First-principles data

SO2Cl2 adsorbed on hydroxylated α-Al2O3(0001), with 15.3 bridging OH per nm², coverage 0.73 per nm², intact / RPBE-D3//r2SCAN+rVV10 (remark: not checked against measurements) / E_slab+ads − E_slab − E_ads,free: -0.50 eV
Ca-doped polar orthorhombic HfO₂ (Pca2₁) with Ca on 3.12% of cation sites and charge-compensating vacancies on 1.56% of O sites, (001) film at +1% biaxial strain, one quasi-random Hf31CaO63 cell, lowest unconstrained path found for polarization reversal in 32 formula units / r2SCAN (remark: not checked against measurements; the path passes a structure below both polar states) / polarization switching barrier: 20.1 meV per formula unit
gaseous BMe(NMe2)⁺, singlet, cation of: (dimethylamido)(methyl)boron / ωB97X-D3(BJ) / q_Hirshfeld(B): 0.44 e / Hirshfeld charge on the CH₃ ligand: 0.18 e / Hirshfeld partial charge of the N(CH3)2 ligand: 0.37 e
4H-silicon carbide, H in an interstitial position next to substitutional Mg on the Si site, 4H polytype, charge 0, spin 1/2, on the quasi-cubic site of Si, about C1 symmetry, nucleus: Si with 4 C at 1.86 to 1.91 Å, 1.87 Å from the atom with the most spin / r2SCAN on HSE06 geometries / ∫(ρ↑ − ρ↓) dV over the atom's Voronoi cell: 0.002 electrons